formula & system & method & remark & O contribution to the conduction band minimum [%] & CBM spin splitting (minority − majority) [eV] \\
\hline
BP (F-43m) with O on 1.56% of the P sites (6.7×10²⁰ cm⁻³) & periodic array of neutral dopants, at the undoped r2SCAN lattice, site symmetry 3m, no spin-orbit coupling & LAK on r2SCAN geometries & not checked against measurements & 1.9 & -0.106 \\
O-doped 4H-SiC (P6₃mc, 1.3×10²¹ cm⁻³, 2.78% of Si sites substituted) & neutral dopants in a periodic cell, on a hexagonal site adjacent to 4 C, pure-host r2SCAN lattice, site symmetry m, spin-orbit coupling excluded & LAK on r2SCAN geometries & not checked against measurements; another form is close in energy, and other methods may prefer it & 1.9 & 0.035 \\